DFT results

Crystal & Space group & Functional & Result \\
\hline
Pd12 V1 Y3 & P4/mmm & r2SCAN meta-GGA & second-order elastic constant C11 208 GPa; second-order elastic constant C12 113 GPa; second-order elastic constant C13 115 GPa; second-order elastic constant C33 208 GPa; second-order elastic constant C44 76.6 GPa; second-order elastic constant C66 77.7 GPa \\
As1 Ba1 Rb1 S4 & P21/m & r2SCAN+rVV10 & effective mass of electrons along the crystallographic b axis 0.51 m_e; electron mass 5° off the [10−1] direction 1.2 m_e; electron eff. mass (24° off the (100) normal) 2.2 m_e \\
C7H14N2O4 & P-1 & r2SCAN+rVV10 & E_form -0.4 eV per atom \\
Li4 Mo1 O5 & P-1 & r2SCAN shifted to the HSE06 gap & n (λ = 589 nm, E at 35° to b) 2.10; n at 589 nm along the indicatrix axis 35° from the crystallographic c axis 2.20; refractive index at 589 nm in a direction 34° from the a axis 2.28 \\